[DFT-PBEsol] LiNbO3-type ZnTiO3 in R3c, +1.5% biaxial strain in the (0001) plane: volume = 10.3 Å³/atom
[PET-OMat-S (machine-learned potential)] Co2SnPb3 in Fmm2: volume = 20.8 Å³/atom